{"formula": "tetragonal Cu4Ag3", "sg": "I4/mmm", "xc": "r2SCAN+D3(BJ)", "density of states within about 0.2 eV of the Fermi level [states/eV per atom]": 0.291}